Calculated properties

PET-OMAD-S (machine-learned potential) predicts that Ga2AlSbAs2 [I-4m2] has a lowest optical phonon at the zone centre (negative if imaginary) of 60.77 cm⁻¹.